DFT results

r2SCAN+rVV10 run on Cu₃Au(100)/CdP₂(100) stack (remark: this method failed a lab check: work of separation) finished: work of separation = 1.79 J/m²
r2SCAN+rVV10 run on RbLaO₂(10-14)/WS₂(0001) stack, coincidence cell 2 finished: work of separation = 0.395 J/m², shortest distance across = 3.29 Å, interface dipole = -0.786 eV